| Crystal | System | Theory | Bottom of the slab's unoccupied states relative to vacuum at the end of the step, with any evolved gas removed [eV] |
|---|---|---|---|
| α-quartz SiO2(10-10) with 7.6 vicinal silanols per nm² | etch step (*O)3Si(OH) + HF(g) + H2O(g) → (*O)2SiF(OH) + *OH + H2O(g) (HF breaking the Si-O back bond, with H2O as the proton's relay), 1.31 nm² cell | HSE06-D3(BJ)//r2SCAN+rVV10 | -1.87 |